Simulation summary

Crystal, System, Functional, Remark, Result
C-for-O substitution in a monoclinic ZrO2(010) stack with TiN(001) electrodes on both sides, "3.1 Å from the electrode's outer plane at interface 1, in the monoclinic ZrO2, at a site bonded to 1 Ti + 2 Zr, 9.2×10¹³ per cm²", LAK, one site in one model; the defect moves or rebonds away from this site, number of electrons transferred from the defect to the electrode (Bader) -0.62; Bader charge of the C atom -1.86 e
Cl on O's site in a stack of amorphous SiO2 between Mo(110) electrodes with 1.8 more O per nm², "2.0 Å from the electrode's outer plane at interface 1, at a site bonded to 2 Mo + 1 Si, 8.9×10¹³ per cm²", DFT (PBEsol), one site in one model; the defect moves or rebonds away from this site; includes another atom's leaving its site, number of electrons transferred from the defect to the electrode (Bader) -0.57; Bader charge of the Cl atom -0.55 e
Mg on Hf's site in a stack of monoclinic HfO2(010) between TiN(001) electrodes, "3.2 Å from the electrode's outer plane at interface 1, in the monoclinic HfO2, at a site bonded to 7 O, 9.4×10¹³ per cm²", HSE06 hybrid DFT, one site in one model, number of electrons transferred from the defect to the electrode (Bader) -0.92; Bader charge of the Mg atom 1.77 e
interstitial N in a stack of amorphous Al2O3 between TiN(001) electrodes, "1.7 Å from the electrode's outer plane at interface 1, 8.6×10¹³ per cm²", r2SCAN meta-GGA, one site in one model, "number of electrons transferred from the defect to the electrode (Bader) -1.59; shortest bond length of the N atom, to Al 1.87 angstrom; Bader charge of the N atom -1.85 e"
O vacancy in an W(110)/amorphous Al2O3/W(110) stack with 6.2 more O per nm², "1.3 Å from the electrode's outer plane at interface 1, at a site bonded to 1 Al + 3 W, 8.8×10¹³ per cm²", DFT (PBEsol), one site in one model, number of electrons transferred from the defect to the electrode (Bader) 1.08
O vacancy in an Mo(110)/amorphous Al2O3/Mo(110) stack with 6.2 more O per nm², "9.6 Å from the electrode's outer plane at interface 2, in the amorphous Al2O3, at a site bonded to 3 Al, 8.9×10¹³ per cm²", LAK, one site in one model; unstable Bader basins, number of electrons transferred from the defect to the electrode (Bader) 0.00
Hf-site Si in O-enriched W(110)/m-HfO2(010)/W(110) (+5.6 O/nm²), "2.0 Å from the electrode's outer plane at interface 1, at a site bonded to 6 O, 9.4×10¹³ per cm²", DFT (PBEsol), one site in one model; includes another atom's leaving its site, number of electrons transferred from the defect to the electrode (Bader) -0.40; Bader charge of the Si atom 2.27 e
"interstitial O in a stack of a-SiO2 between Ru(0001) electrodes, O-enriched by 1.1 per nm²", "1.2 Å from the electrode's outer plane at interface 1, 10.5×10¹³ per cm²", DFT (PBEsol), one site in one model, number of electrons transferred from the defect to the electrode (Bader) -0.85; Bader charge of the O atom -0.86 e
an O vacancy in a stack of monoclinic HfO2(010) between Mo(110) electrodes, "4.4 Å from the electrode's outer plane at interface 1, in the monoclinic HfO2, at a site bonded to 3 Hf, 9.4×10¹³ per cm²", r2SCAN meta-GGA, one site in one model, number of electrons transferred from the defect to the electrode (Bader) 0.28; shortest Hf–Hf interatomic distance across the vacancy 3.35 angstrom
oxygen interstitial in an orthorhombic Hf0.5Zr0.5O2 capacitor with W(001) electrodes, "1.6 Å from the electrode's outer plane at interface 2, 7.5×10¹³ per cm²", r2SCAN meta-GGA, one site in one model, "number of electrons transferred from the defect to the electrode (Bader) -0.95; shortest bond length of the O atom, to W 2.06 angstrom; Bader charge of the O atom -1.32 e"
interstitial O in a stack of orthorhombic Hf0.5Zr0.5O2 between TiN(111) electrodes with 5.6 more O per nm², "1.2 Å from the electrode's outer plane at interface 1, 6.3×10¹³ per cm²", LAK, one site in one model; the defect moves or rebonds away from this site, number of electrons transferred from the defect to the electrode (Bader) -0.02; Bader charge of the O atom -1.41 e
O interstitial in a TiN(001)/amorphous Ta2O5/TiN(001) stack, "1.9 Å from the electrode's outer plane at interface 1, 8.6×10¹³ per cm²", DFT (PBEsol), one site in one model; the defect moves or rebonds away from this site, number of electrons transferred from the defect to the electrode (Bader) -0.64; Bader charge of the O atom -1.19 e
Al site occupied by Ta in a stack of amorphous Al2O3 between two TaN(001) contacts with an extra 4.8 O per nm², "2.4 Å from the electrode's outer plane at interface 1, at a site bonded to 4 O, 8.0×10¹³ per cm²", DFT (PBEsol), one site in one model, number of electrons transferred from the defect to the electrode (Bader) 0.87; Bader charge of the Ta atom 2.78 e
oxygen vacancy in TiN(001)/a-SiO2/TiN(001) stack (+1.7 O/nm²), "2.0 Å from the electrode's outer plane at interface 1, at a site bonded to 2 Si + 1 Ti, 8.6×10¹³ per cm²", HSE06 hybrid DFT, one site in one model, number of electrons transferred from the defect to the electrode (Bader) 0.05
extra O atom at an interstitial site in a stack of monoclinic HfO2(001) between Ti3AlC(001) electrodes, "2.1 Å from the electrode's outer plane at interface 2, 7.5×10¹³ per cm²", LAK, one site in one model, number of electrons transferred from the defect to the electrode (Bader) -0.46; Bader charge of the O atom -1.38 e
O interstitial in an Pt(111)/amorphous HfO2/Pt(111) stack, "1.7 Å from the electrode's outer plane at interface 1, 9.9×10¹³ per cm²", HSE06 hybrid DFT, one site in one model; the defect moves or rebonds away from this site; run without spin, number of electrons transferred from the defect to the electrode (Bader) -0.93; Bader charge of the O atom -1.21 e
N on O's site in a stack of amorphous HfO2 and amorphous SiO2 between TiN(001) electrodes with 1.7 more O per nm², "2.0 Å from the electrode's outer plane at interface 1 (with the amorphous HfO2), at a site bonded to 2 Hf + 1 Ti, 8.6×10¹³ per cm²", LAK, one site in one model, number of electrons transferred from the defect to the electrode (Bader) -0.35; Bader charge of the N atom -1.63 e
F on O's site in a stack of amorphous Al2O3 between Ru(0001) electrodes, "8.2 Å from the electrode's outer plane at interface 1, in the amorphous Al2O3, at a site bonded to 3 Al, 10.5×10¹³ per cm²", LAK, one site in one model; includes another atom's leaving its site, number of electrons transferred from the defect to the electrode (Bader) 0.69; Bader charge of the F atom -0.93 e
an O vacancy in a stack of monoclinic HfO2(001) between TaN(001) electrodes, "4.6 Å from the electrode's outer plane at interface 2, in the monoclinic HfO2, at a site bonded to 3 Hf, 7.5×10¹³ per cm²", r2SCAN meta-GGA, one site in one model; unstable Bader basins, number of electrons transferred from the defect to the electrode (Bader) -0.01
O site occupied by H in a stack of amorphous SiO2 between two TaN(001) contacts with an extra 4.0 O per nm², "2.6 Å from the electrode's outer plane at interface 1, at a site bonded to 1 Si + 1 Ta, 8.0×10¹³ per cm²", HSE06 hybrid DFT, one site in one model, number of electrons transferred from the defect to the electrode (Bader) 0.57; Bader charge of the H atom -0.70 e